Calculated properties

TiAl3-type Pd₃In, uniaxial [100] strain of +1.5% by r²SCAN -> density of states N(E) averaged over approximately EF ± 0.2 eV 0.368 states/eV per atom, mean magnitude of the group velocity on the Fermi surface 7.049 10⁵ m/s, E_strain 0.997 meV atom⁻¹, uniaxial stress (+ tensile, − compressive) 1.361 GPa